DFT results

| Crystal | Space group | Theory | 3d orbital population per Zn atom (occupied states) | Centre of gravity of the occupied Zn 3d states with respect to the top of the valence band [eV] | 2p orbital population per O atom (occupied states) | Centre of gravity of the occupied O 2p states with respect to the top of the valence band [eV] |
|---|---|---|---|---|---|---|
| Na6ZnO4 | No. 186 | r²SCAN | 10 | -4.57 | 5.4 | -1.16 |